First-principles data

methylated amorphous SiO2 (a model of SiOCH), with 2.8 Si-CH3 and 1.4 OH per nm², reaction O-H* + RuCpEt(CO)2 → O-Ru(C5H5)(CO)2* + C2H6 (RuCpEt(CO)2 = dicarbonyl(cyclopentadienyl)(ethyl)ruthenium) at a full inhibitor layer of acetic acid (bound by AcOH + OH* → C2H3O2* + H2O; 0.7 per nm²), 1.45 nm² cell; ωB97M-V//r2SCAN+rVV10 (remark: not checked against measurements; one patch of a glass that a learned potential made; the slab may have a lower form); transition-state energy relative to the separated reactants: 1.62 eV; activation barrier from the adsorbed state: 2.25 eV; inhibitor-induced shift in transition-state energy (inhibited minus uninhibited surface, each at its best site): 0.88 eV; reaction energy to the adsorbed products, relative to the separated reactants: -0.30 eV; reaction energy between isolated reactants and isolated products: 0.01 eV
decomposition of adsorbed SiH$_2$N(C(CH$_3$)(NCH$_3$))(CH$_3$) to adsorbed N,N'-dimethylacetamidinate and adsorbed SiH$_2$ over Ru(10$\bar{1}$1), Me-amd: N,N'-dimethylacetamidinate; harmonic transition-state theory on RPBE//rev-vdW-DF2; log10 of the forward rate constant in s⁻¹ at 200 °C: 7.9; log10 of the forward rate constant in s⁻¹ at 300 °C: 8.9; log10 of the forward rate constant in s⁻¹ at 400 °C: 9.5; common logarithm of the rate constant of the back reaction in s⁻¹ per site, at 300 °C and unit coverages: 2.8